First-principles data

* diffusion of the pair of substitutional Al and a vacancy on Si sites along the (114)[1-10] symmetric tilt grain boundary in C11b WSi2: DFT (r2SCAN) (remark: not checked against measurements) segregation energy relative to the same defect in bulk WSi₂ (negative = favourable) -2.00 eV